Calculated properties

Compound; Space group; System; Functional; Eb of one added H atom [eV]; ΔV_rel(H_i) [Å3]; Change in total cell magnetisation on addition of one hydrogen atom [Bohr magnetons]
B₄Fe₃O₁₆Pb₄Sc; #2; hydrogen in an interstitial position; r2SCAN+U+rVV10; -0.10; 7.1; -1